Simulation summary

When Mn2Sc in Fd-3m is calculated with DFT-PBEsol, the computed band-gap energy is 0.00 eV.